Calculated properties

Compound  Symmetry  Case  Theory  Remark  Result
Fe3Co3Ni  I4mm  -1.2% biaxial strain in the (110) plane  r²SCAN  -  mean density of states in a window of roughly ±0.2 eV centred on E$_{F}$ 0.699 states/eV per atom; spin polarization P close to the Fermi level -63.48 %; max. atomic spin moment m$_{s}$ 2.910 Bohr magnetons; strain-induced change in total energy 1.040 meV per atom; mean in-plane stress σ$_{∥}$ (positive = tensile) -1.310 GPa
MgIn2SiN4  I-42m  +2.4% biaxial strain in the (001) plane, other dimensions held  LAK  -  computed lowest direct band-gap energy E$_{dir}$ 2.033 eV
CSe$_{4}$Y$_{5}$  I4/m  -  SevenNet-0 (machine-learned potential)  -  K$_{0}$ 73 GPa
BiS$_{3}$Sc$_{4}$  Pmmm  -  r²SCAN  -  density 4.984 g/cm3; average nearest-neighbour interatomic distance 2.644 angstrom; unit-cell parameter a 3.801 angstrom; unit cell dimension b 5.492 angstrom; cell length c 7.741 angstrom; average distance from the S site to its 6 nearest neighbors 2.687 angstrom
PbI2  -  sheet, -0.5% biaxial strain in its plane  LDA  -  E$_{vac}$ − E$_{CBM}$ 3.87 eV
SeO2  P212121  at 3 GPa  HSE06+D3  -  d$_{max}$ from O to its first coordination shell 1.839 angstrom; volume change -11.29 %
In2AlBP4  Amm2  -  r²SCAN  -  mean atomic volume 20.5 Å³/atom
CsCu$_{2}$P  I4$_{1}$/amd  at 0.5 GPa  GLLB-SC  doubtful  harmonic mean of the directional hole effective masses 0.909 m₀
FePd2Zn  I4/mmm  spins up-up-down-down  HSE  -  computed E$_{g}$ 0.00 eV
Pb$_{3}$S$_{4}$Zn  P4/mmm  on the lattice of Pb3CdS4  HSE  -  computed lowest direct band-gap energy E$_{dir}$ 0.920 eV
V9Se8  P1  -  GGA-PBEsol  -  mean atomic volume 16.2 Å³/atom
Ge$_{2}$HfO$_{8}$Zr  P$\bar{4}$2m  -  revTPSS  doubtful: it includes the strain energy of another functional's geometry  E$_{form}$ -2.35 eV/atom
Mg$_{6}$SeTe$_{5}$  C2/m  -3.6% uniaxial strain along [010]  TASK  -  harmonic mean of the directional hole effective masses 0.380 m₀
BiNb$_{2}$S$_{6}$  C2/m  -1% biaxial strain in the (001) plane  r²SCAN  -  mean atomic volume 23.3 Å³/atom
CoMo$_{2}$Ti  Imm2  spins 90° spiral  GGA-PBEsol  -  magnetization M 0.00 μB per atom
AuGeLiZn$_{2}$  I4mm  -  r²SCAN  -  mean density of states in a window of roughly ±0.2 eV centred on E$_{F}$ 0.356 states/eV per atom; second-order elastic constant C$_{11}$ 32.46 GPa; second-order elastic constant C$_{12}$ 80.08 GPa; second-order elastic constant C$_{13}$ 70.62 GPa; second-order elastic constant C$_{33}$ 158.6 GPa; second-order elastic constant C$_{44}$ 10.17 GPa
Ge$_{3}$Y  I4/mmm  -  r²SCAN  -  density 6.325 g/cm3; average nearest-neighbour interatomic distance 2.823 angstrom; unit-cell parameter a 7.762 angstrom; cell length c 10.70 angstrom; average distance from the Ge site to its 5 nearest neighbors 2.808 angstrom
Al$_{5}$PRu$_{6}$  Immm  -  optB88-vdW  -  computed E$_{g}$ 0.00 eV
RhPt3  Pm-3m  -  HSE  -  computed E$_{g}$ 0.00 eV
Ba$_{2}$LiNaNb$_{4}$O$_{12}$  I4/mmm  at 9 GPa  r²SCAN  doubtful: two programs disagree under PBEsol  minimum first-shell distance around Li 2.431 angstrom; d$_{max}$ from Li to its first coordination shell 2.946 angstrom
C$_{36}$H$_{30}$Te$_{6}$  P$\bar{1}$  -  r2SCAN+D3(BJ)  doubtful  harmonic mean of the directional hole effective masses 1.925 m₀
HfSi3C4  Amm2  -  revTPSS  -  electron effective mass m* 0.42 m₀
monoclinic Pt$_{3}$Si  -  -2% biaxial strain in the (100) plane  r²SCAN  -  mean density of states in a window of roughly ±0.2 eV centred on E$_{F}$ 0.213 states/eV per atom; strain-induced change in total energy 11.40 meV per atom; mean in-plane stress σ$_{∥}$ (positive = tensile) -6.017 GPa
CoMn$_{3}$Ni$_{5}$Pt  Pm  -  PET-OMat-S (machine-learned potential)  without LO-TO splitting  highest Γ-point phonon frequency 289 cm^-1